Calculated properties

According to PBEsol ΔSCF on HSE06 geometries, a Si atom (bonded to 3 O at 1.68 to 1.71 Å and 1 Hf at 2.86 Å; 1.3 Å from the defect's centre; 0.6 Å into the amorphous SiO2 from the interface) at an O vacancy (charge -1; spin moment 1 μB; 0.6 Å into the amorphous SiO2 from the interface) in a stack of monoclinic HfO2(001)/amorphous SiO2 stack (remark: atoms' shifts narrowly missed their lab check; one small model of the interface; the mean of any spin-split line; the frozen core made Si's shifts 12% too large in test molecules) has a Si 2p core-level shift (CLS) referenced to the same atom in the defect-free cell of -1.63 eV.
According to r2SCAN, Cr solute at the Σ13 (31-40)/[0001] symmetrical tilt grain boundary of hcp Ru (0.83 nm² per solute atom) (remark: this method missed its lab check) has an impurity segregation energy from substitutional solution in bulk ruthenium, energetically most favourable site (negative if bound) of -0.34 eV.
At the r2SCAN level, an Au_Ga center in β-Ga2O3 (Ga site (6 × O, 1.94–2.07 Å), q = -2) (remark: such values missed their lab check, which had only other elements) shows a Ga 2p binding energy shift from the defect-free crystal in the initial-state approximation, for one atom 3.0 Å from the defect centre (lower value of 2 site types at this distance) of -0.67 eV, an initial-state Ga 2p core-level binding energy shift relative to the pristine crystal, averaged over 2 atoms at 3.0 Å from the defect center (higher value of 2 inequivalent site types at that distance) of -0.47 eV, a Ga 2p ΔBE (initial state, defective minus perfect crystal, 2-atom average at 3.2 Å from the defect center) of -0.91 eV and a Ga 2p ΔBE (initial state, defective minus perfect crystal, 2-atom average at 3.3 Å from the defect center) of -0.91 eV.
At the DD-PBE0 on HSE06 geometries level, a N_C-Sn_C pair in cubic diamond (C) (charge 0, spin 1/2, about Cs symmetry, nucleus: N with 2 C at 1.41 Å and 1 Sn at 1.85 Å, part of the defect, 2.01 Å from the atom with the most spin) shows a ¹⁴N Fermi contact hyperfine constant of 128 MHz, a dipolar hyperfine coupling T of ¹⁴N (A∥ = A_iso + 2T) of 10.1 MHz, a ¹⁴N nuclear quadrupole coupling constant of 3.96 MHz and a Voronoi atomic spin population ρ of 0.193 electrons.
At the HSE06 ΔSCF on r²SCAN geometries level, a Zn atom (neighbours O at 1.94, 1.96, 1.99 and 2.01 Å; nearest metal Zn at 3.01 Å) in amorphous gallium-zinc oxide (2:1 Ga:Zn) (defect-free, melt-quenched sample 4) (remark: not checked against measurements; a learned potential made the glass) shows a Zn 2p BE shift vs. mean Zn BE of the defect-free film of -0.31 eV.
At the rev-vdW-DF2 level, the reaction Ir(MeCp)(chd)* → Ir(chd)* + (MeCp)* on Ir(100) (chd: 1,3-cyclohexadiene) (remark: this method missed its lab check) shows an Ea,app (from the gas-phase reactant) of -3.95 eV.
According to r²SCAN+rVV10 on rescaled rev-vdW-DF2 geometries, inward H diffusion at Mo(100) (H areal density 1.3 nm⁻², from the energetically preferred site in the top 2.15 Å to that 2.15–4.3 Å below the surface) (remark: the same calculation in rev-vdW-DF2 missed its lab check) has an overall ΔE‡ (no ZPE correction) of 0.39 eV.
According to r²SCAN-D4//ωB97X-D3(BJ), the gas-phase ion-pair formation e⁻ + MnEt(CO)4 → MnEt(CO)3⁻ + CO⁺ + e⁻ (remark: not checked against measurements; the double hybrid and the other functionals disagree) has a thermochemical threshold Eth(0 K) of 13.72 eV.
At the r²SCAN ΔSCF on r²SCAN+rVV10 geometries level, a Ta atom (in C6H19N3OTa; bonded to O and 3 N, and to 2 O of the surface) of the adsorbed product of the step O-Ta(NMe2)4* + H2O → O-Ta(NMe2)3(OH)* + HNMe2 (earlier: Ta(NMe2)5 binds at O-H and loses NMe2 as HNMe2) on hydroxylated monoclinic HfO2(-111), with 2.3 terminal OH and 2.3 bridging OH per nm² (coverage 0.76 per nm²) (remark: not checked against measurements; the product may have lower forms; less sure for a transition metal in a compound) shows a Ta 4f7/2 XPS shift relative to Ta bonded to 5 N in pentakis(dimethylamido)tantalum vapor of 1.24 eV, an initial-state part of the Ta 4f7/2 shift (relative to Ta bonded to 5 N in gaseous Ta(NMe2)5) of 2.01 eV and a final-state (screening) part of the Ta 4f7/2 shift (relative to Ta bonded to 5 N in gaseous Ta(NMe2)5) of -0.77 eV.
At the r2SCAN level, InAlP2 (P-4m2) with Be on 6.25% of the In sites (6.8×10²⁰ cm⁻³) (ordered alloy, periodic array of neutral dopants, at the undoped r2SCAN lattice, no spin-orbit coupling) (remark: not checked against measurements) shows a number of mobile holes per impurity atom of 1.
According to HISS + one-dimensional multiphonon theory with HSE06 coupling, N on Si's site next to Sn on Si's site in diamond cubic Si in Fd-3m (net spin 1 μB at charge 0 and 0 μB at charge -1) (remark: such values missed their lab check badly, and real capture can be far faster) has a direct MPE electron capture cross section at 300 K (initial charge 0) of 6.3e-14 cm².
At the r²SCAN+rVV10 level, the band of the symmetric Hf-O stretch of O bonded to C and Hf (mixed with the O-C stretch of CH3 bonded to O; one mode per cell) at the reacting site after the step O-Hf(OMe)3* + H2S → O-Hf(OMe)2(SH)* + MeOH (earlier: Hf(OMe)4 monomer binds at O-H and loses OMe as MeOH) on (101) surface of α-cristobalite SiO2 with 4.9 Q³ silanols/nm² (cell area 1.6 nm²) (remark: not checked against measurements; the product may have lower forms; less sure, as it couples to atoms that were held) shows an IR intensity per cell with the field normal to the surface of 12 km/mol.
According to DD-r²SCAN + one-dimensional multiphonon theory with HSE06 coupling, a Ni_B center in cubic AsB (total spin moment of 3 μB in the 0 charge state and 2 μB in the -1 charge state) (remark: the carrier changes its orbital on the way; from an extrapolated curve; other routes probably dominate; such values missed their lab check badly, and real capture can be far faster) has a hole capture cross section by direct multiphonon emission at 300 K for the defect in charge state -1 of 7.7e-20 cm².
At the RPBE on r²SCAN+rVV10 geometries level, a short-circuited TiN(111)/Hf0.5Zr0.5O2(001)/TiN(111) capacitor with a polar Pca2_1 film and Ti-terminated electrodes (N = 8 cation planes, ordered alloy, strained rock-salt TiN fitted to the film, atomically sharp single-domain model, polarization referenced to cubic fluorite, W replacing the electrode metal in the plane touching the top interface, polarization directed away from the top interface) (remark: the same calculation in HSE06 missed its lab check; the film became distorted at an interface) shows an electron injection barrier at the electrode from which the polarization points away of 1.18 eV, a φBn at the interface where P points from the film into the electrode of 0.32 eV, a depth of the valence-band maximum below the electrode Fermi level (P away from the interface) of 2.94 eV and a hole Schottky barrier height with polarization pointing toward the interface of 3.79 eV.
According to rev-vdW-DF2, the band of the N-C stretch of CH3 bonded to N (mixed with the C-C stretch of CH3 bonded to C; the lower in wavenumber of 2 such; one mode per cell) at the reacting site before the step N-Hf(NH2)(NEtMe)2* + NH3 → N-Hf(NH2)2(NEtMe)* + HNEtMe (earlier: Hf(NEtMe)4 binds at N-H and loses NEtMe as HNEtMe, then NH3 replaces the grafted group's NEtMe with NH2, releasing HNEtMe) on β-Si3N4(0001) with 6.0 NH2 and 6.0 NH per nm² (1.5 nm² cell) has an average length of the stretching bonds of 1.455 Å.
At the rev-vdW-DF2 level, an ordered monolayer of the alcohol C8H18O (R-OH → RO* + H*, R = octyl, H* on a surface anion) on bare tetragonal SrTiO3(001), TiO2-ended (molecular coverage 3.3 nm⁻², 1 per periodic cell) (remark: this kind of calculation missed its lab check; such changes were mostly too negative) shows a work function change upon coating (vacuum level shift, no band bending) of -0.68 eV.
According to binary-encounter-Bethe (BEB) theory on G0W0 levels//ωB97X-D3(BJ), gaseous Mg(allyl)2 (name: bis(allyl)magnesium) (remark: this method missed its lab check) has a σ_max (total electron-impact ionization) of 19.7 Å².
At the r2SCAN level, In on Sn's site next to N on O's site in rutile SnO2 in P42/mnm (charge +4, C1 symmetry, local vibrational mode: the 4th highest of 4, in a phonon gap) (remark: may lie within the host's longitudinal optical band) shows a mode kinetic energy fraction on O at 1.28 Å from the defect's N of 0.28, a fractional contribution of the defect's nitrogen atom to the kinetic energy of the mode of 0.20, a kinetic energy distribution (KED) fraction for one oxygen atom in the vicinity of the defect of 0.18 and a mode kinetic energy fraction on O at 1.26 Å from the defect's N of 0.10.
At the transition-state theory with Eckart tunneling on ωB97M-V//ωB97X-D3(BJ) level, the vapor-phase addition of NH3 to the tungsten complex W((CH3)3CN)2(N(CH3)2)2 to form W((CH3)3CNH)((CH3)3CN)(N(CH3)2)2(NH2) (remark: not checked against measurements; may be far slower at low pressure) shows a log10 P_rxn (per collision, T = 100 °C, high-pressure limit) of -17.3, a log10 P_rxn (per collision, T = 200 °C, high-pressure limit) of -15.0, a log10 P_rxn (per collision, T = 300 °C, high-pressure limit) of -13.3 and a log10 P_rxn (per collision, T = 400 °C, high-pressure limit) of -12.1.
At the ωB97M-V/SMD//B3LYP-D4 level, the first transition state in the aqueous cleavage of the Ga-O bond of Ga(OH)2(H2O)-OGa(OH)2(H2O) (a cluster model of Ga2O3) by HO2⁻ (keeping its O-O bond) (3 further explicit waters, etchant at 1 mol/L, a path on which the metal first binds the new group; at this point: Ga-O forms and H transfer) shows a Wiberg bond order (WBO) of the gallium–oxygen bond to the leaving group of 0.43, an IAO partial charge of the central Ga of 1.29 e, a q_IAO(leaving O) of -0.82 e and a bond order (Wiberg) of the nascent Ga–O bond of 0.32.
According to PBE0-D3(BJ)//ωB97X-D3(BJ), the gas-phase abstraction SiH2I2 + CF3 → SiHI2 + CHF3 (remark: the same calculation in ωB97M-V missed its lab check on activation energies) has a H(TS) − H(separated reactants) at 298 K on the doublet (S = 1/2) surface of 0.0 kJ mol⁻¹.
According to r²SCAN + T-matrix and Boltzmann transport, Fe on Al's site in wurtzite AlN in P63mc (charge +2, 3 unpaired electrons, no free-carrier scattering, 1e20 defects/cm³) (remark: this method missed its lab check on dopants that give free carriers; the defect's scattering is probably a little low; leaves out scattering by the defect's spin or reorientation; rough, as its electronic state depends on the k-points; the force constants are rough) has a κL (⊥ c, 300 K) of 118 W/mK and a lattice thermal conductivity along the c axis at 300 K of 126 W/mK.
According to PBEsol on r²SCAN geometries, cadmium diffusion via vacancies in cubic AlRh in Pm-3m (substitutional on the Rh site, paired with V_Rh) (remark: the same calculation in r2SCAN missed its lab check; may not be converged with the cell's size; an upper bound) has an activation energy of diffusion at a fixed vacancy concentration of 3.26 eV.
At the r2SCAN level, an O atom (bonded to 2 In and 1 Ga; to 2 In and 2 Ga without the defect; 2.67 Å from the defect) at an O vacancy (charge +2; the missing O was bonded to 2 In, 1 Ga and 1 Zn; nearest metals Ga at 2.0 Å, In at 2.1 Å, Zn at 2.2 Å, In at 2.2 Å and In at 3.4 Å) in In-Ga-Zn oxide (amorphous, 3:2:1 metal atomic ratio) (remark: such values missed their lab check; a learned potential made the glass) shows a ¹⁷O quadrupolar coupling constant C_Q of 3.46 MHz and a quadrupolar asymmetry of 0.56.
At the HISS level, a C dangling bond (backed by three Si, a C adatom over a second-layer C) near the interface of SiO2 on the polar faces of 4H-SiC (0.5 Å into the amorphous SiO2 from interface 1, the Si face, (0001), of 4H-SiC against SiO2, total charge 0, reaction: among the atoms of C• + H2O, a step that breaks Si-C and O-H and forms C-H) (remark: one path at one site in one model; a more direct path may be much lower; not checked against measurements) shows a barrier height for the reverse reaction of 3.51 eV.
At the G0W0@ωB97X-D3(BJ)//ωB97X-D3(BJ) level, gaseous CoO2 (name: cobalt dioxide) (remark: not checked against measurements; a ground state's spin is unsure; spin-contaminated) shows a BE of occupied level 1 (levels counted from the highest, degeneracies grouped) of 11.0 eV, a BE of occupied level 2 (levels counted from the highest, degeneracies grouped) of 11.5 eV, a BE of occupied level 3 (levels counted from the highest, degeneracies grouped) of 12.0 eV, a BE of occupied level 4 (levels counted from the highest, degeneracies grouped) of 12.0 eV, a BE of occupied level 5 (levels counted from the highest, degeneracies grouped) of 12.3 eV and a BE of occupied level 6 (levels counted from the highest, degeneracies grouped) of 12.3 eV.
At the r2SCAN level, an O atom (bonded to 2 In and 1 Ga at 1.86 to 2.12 Å) in amorphous In-Ga-Zn oxide (In:Ga:Zn = 4:1:1) (defect-free, quenched sample 7) (remark: such values missed their lab check; a learned potential made the glass) shows a ¹⁷O quadrupolar coupling constant C_Q of 4.10 MHz and a quadrupolar asymmetry of 0.59.
At the r2SCAN level, MgZnO2 (Pmc21) with Mo on 3.12% of the Zn sites (6.6×10²⁰ cm⁻³) (ordered alloy, periodic array of neutral dopants, at the undoped r2SCAN lattice, site symmetry 1, no spin-orbit coupling) (remark: the same calculation in HSE06 missed its lab check; another form is close in energy, and other methods may prefer it) shows a theoretical ΔEg on doping (host-like band edges) of -0.074 eV.
According to r2SCAN, an excess Ba atom in non-crystalline InGaZnO4 (q = +2, cell-to-cell mean) (remark: a learned potential made the glass) has an elastic strain energy of the glass network at the migration transition state of 5.28 eV.
At the HSE06-D3(BJ)//r²SCAN+rVV10 level, the ligand transfer F* + SiCl2(CH3)2 → Cl* + SiFCl(CH3)2, which hands Cl to the added Ga atom (originally bonded to 6 F) on GaF3(01-12) slab with one more GaF3 unit (2.01 nm² surface cell) (remark: not checked against measurements) shows an energy of the most stable bound state found, relative to the separated reactants of -2.01 eV.
According to LAK with a full core hole on r²SCAN geometries, an O atom (of a hydroxyl; neighbours Ga at 1.89 Å (which has 4 O), Zn at 2.02 Å (4 O), Zn at 2.20 Å (5 O); H at 1.007 Å; 1.01 Å from the defect) at interstitial H (charge +1; as a hydroxyl; nearest metals Ga at 2.4 Å, Zn at 2.5 Å, Zn at 2.5 Å, Ga at 2.6 Å and Ga at 2.8 Å) in amorphous gallium-zinc oxide (5:1 Ga:Zn) (spectral broadening 1 eV, measured ZnO peak used as the energy calibration standard) (remark: such values missed their lab check; a learned potential made the glass) has an O K-edge absorption onset at a cross section of 0.25 Mb of 534.35 eV, an intensity-weighted mean energy of the O K-edge absorption (528–548 eV) of 539.83 eV, an E_peak (O K-edge XAS, peak 1 of 3) of 536.5 eV, an O K-edge photoabsorption peak location (no. 2 of 3) of 539.1 eV and a hν at O K-edge XAS peak 3 of 3 of 540.5 eV.
At the PBE0-D3(BJ)/SMD//B3LYP-D4 level, the hydrolytic scission of the Si–O linkage of Si(NH2)(OH)2-OSiH3, a molecular model of silicon oxynitride, facilitated by H3PO4 in aqueous medium (3 extra explicit H2O, [etchant] = 1 M, associative alternative to the lowest pathway found) (remark: this method missed its lab check) shows a Gibbs energy of activation at 25 °C taken as the largest increase from the reactants or any preceding minimum of 59.6 kJ mol⁻¹.